First-principles data

Calculations on orthorhombic NbPSe in Immm, No. 71 (wavelength: 555, thickness: 200) with PBEsol, for the best-conducting or the mean polarisation (remark: above a zero of ε1 at 0.70 eV that is too damped to count) yield an energy of the lowest plasmon for the best-conducting or the mean polarisation of 20.17 eV.
Calculations on tetragonal RbNi4As3 in P4/mmm, No. 123 with r2SCAN+rVV10, for the best-conducting or the mean polarisation (remark: above a zero of ε1 at 3.98 eV that is too damped to count) yield an energy of the lowest plasmon for the best-conducting or the mean polarisation of 14.15 eV.
Calculations on rhombohedral Sm6BiO12 in R-3, No. 148 with r2SCAN+rVV10, for the best-conducting or the mean polarisation (remark: above a zero of ε1 at 0.89 eV that is too damped to count) yield an energy of the lowest plasmon for the best-conducting or the mean polarisation of 13.61 eV.
Calculations on Ca3Ni4B4N3 in I4/mmm with r2SCAN, for the best-conducting or the mean polarisation (remark: above a zero of ε1 at 1.12 eV that is too damped to count) yield an energy of the lowest plasmon for the best-conducting or the mean polarisation of 13.26 eV.